Calculated properties

At the optB86b-vdW on r²SCAN geometries level, dissolved Pt in hexagonal osmium (P6₃/mmc) (remark: the same calculation in r2SCAN missed its lab check on differences between solutes) shows an equilibrium activation energy for diffusion by the vacancy mechanism, relative to its most stable site of 6.02 eV.

At the harmonic transition-state theory on optB88-vdW//rev-vdW-DF2 level, the reaction CHCHCHCHCC* → CCHCHCHCC* + H* on Rh(100) (remark: the same calculation in rev-vdW-DF2 missed its lab check on barriers) shows a 200 °C forward rate constant, log10(k/s⁻¹) of 6.9, a 300 °C forward rate constant, log10(k/s⁻¹) of 8.0, a 400 °C forward rate constant, log10(k/s⁻¹) of 8.9 and a log₁₀(k_−1/s⁻¹), reverse step, per site with θ = 1 for each reacting adsorbate, T = 300 °C of 5.3.

According to ωB97M-V/SMD//B3LYP-D4 with 12 explicit outer waters, the aqueous half-reaction [WO2Cl2(OH)2]²⁻ + e⁻ ⇌ [WO3Cl2]³⁻ + H2O (remark: the method's mean absolute error on like measurements is 0.19 V; a species may have a lower form) has an E° vs SHE of -1.68 V.

At the r²SCAN on r²SCAN+rVV10 geometries level, a free-standing (010) film of 6 cation layers cut from polar orthorhombic (Pca21) HfO2 (polar axis c, with 1 × (3 O replaced by 2 N) on each face per 26 Å² cell) (remark: not checked against measurements; the bare film is only metastable) shows a reaction energy per 3 O replaced by 2 N in the bare film, consuming NH₃ and releasing H₂O (negative if favorable) of 5.060 eV.

According to r²SCAN on HSE06 geometries, the hafnium-oxygen pair (Hf_Zr–Oᵢ) in baddeleyite (zirconium oxide) (charge +1, spin 1/2, about C1 symmetry, nucleus: Zr with 7 O at 2.07 to 2.27 Å, 3.23 Å from the atom with the most spin) (remark: this charge is never the stable one) has a C_Q(⁹¹Zr) of -14.4 MHz and a N↑ − N↓ in the atom's Voronoi cell of -0.002 electrons.

At the ωB97X-D3(BJ) level, the gas-phase protolysis Si(OCH3)(OH)3 + H2O → Si(OH)4 + CH3OH shows an entropy of reaction at 298 K and 1 bar of 1.1 J/(mol K) and a ΔZPE of reaction of 3.9 kJ/mol.

At the RPBE//rev-vdW-DF2 level, AlI₃* dissociation to AlI₂* and I* on the Al/Ir-terminated IrAl(110) surface at a preadsorbed Al coverage of 3.9 nm⁻² (slab cell with a surface area of 1.02 nm²) shows an apparent activation barrier, referenced to the gas-phase reactant of -1.80 eV and a transition-state energy relative to that on the clean surface, both referenced to the gas phase of 0.11 eV.

According to harmonic transition-state theory on r²SCAN+rVV10//rev-vdW-DF2, the formation of AlI₂* and I* from AlI₃* on the Al/Co-terminated CoAl(110) slab with PF₃ preadsorbed at a surface density of 3.3 nm⁻² (slab cell with a surface area of 0.91 nm²) (remark: the same calculation in rev-vdW-DF2 missed its lab check on clean surfaces' barriers; an adsorbed state may be short-lived; the layer rearranges into a higher form than its reference, and a lower one may exist; the slab's lower magnetic state isn't used; may be too fast, as any rise to the separated fragments isn't counted) has a 200 °C forward rate constant, log10(k/s⁻¹) of 10.2, a 300 °C forward rate constant, log10(k/s⁻¹) of 10.6 and a 400 °C forward rate constant, log10(k/s⁻¹) of 10.9.

According to HISS, a near-interface As vacancy at Al₂O₃ on As-terminated In₀.₅Ga₀.₅As(001) (In₀.₅Ga₀.₅As side of interface 1 (upper As-terminated (001) face, against Al₂O₃), 3.8 Å deep, coordinated by 2 Ga + 2 In) (remark: one site in one model; includes a wider rearrangement of the stack; the same calculation in HSE06 missed its lab check) has a U_eff = E(q+1) + E(q−1) − 2E(q) at q = +2 of -0.75 eV and a U_eff = E(q+1) + E(q−1) − 2E(q) at q = +1 of 1.31 eV.

According to r²SCAN ΔSCF on r²SCAN+rVV10 geometries, a surface O atom (bonded to H and Ti, and to Ti of the adsorbate; 0.4 Å above the adsorbate-free surface's top heavy atom) beside the adsorbed product of the step O-Ti(OMe)3* + H2O → O-Ti(OH)(OMe)2* + MeOH (earlier: Ti(OMe)4 monomer binds at O-H and loses OMe as MeOH) on hydroxylated anatase TiO₂(001) at a terminal OH coverage of 4.7 nm⁻² (θ = 0.78 nm⁻²) (remark: its lab check passed, but had no case like this; the real surface's full reconstruction is left out; the product may have lower forms) has a binding energy E_b of the oxygen 1s level with respect to the vacuum level of the surface without adsorbates (calibrated to one measured line) of 537.64 eV, an O 1s binding energy shift relative to the substrate peak of 1.99 eV, an initial-state contribution to the substrate-referenced oxygen 1s binding-energy shift of 0.52 eV and a final-state (screening) contribution to the O 1s binding energy shift from the substrate line of 1.47 eV.

At the DD-RSH-CAM level, a platinum atom occupying an indium lattice site (Pt_In) in monoclinic InAl₇N₈ (Cm) (alloy with an ordered atomic arrangement) (remark: spin-orbit coupling matters here, and is left out; less sure for a partly filled d or f shell) shows a (−1/0) level relative to the valence band maximum of 3.29 eV, a (−1/0) level's depth below the conduction band minimum of 1.93 eV, a (−2/−1) level relative to the valence band maximum of 4.11 eV, a (−2/−1) level's depth below the conduction band minimum of 1.11 eV, a (−3/−2) level relative to the valence band maximum of 4.70 eV and a (−3/−2) level's depth below the conduction band minimum of 0.52 eV.

According to optB88-vdW//rev-vdW-DF2, the reaction AlHF2* → AlF2* + H* on Al-terminated Ni2Al3(10-11) (remark: this method puts whole depositions too far uphill) has an energy change of the surface reaction, each species adsorbed on its own of 0.33 eV.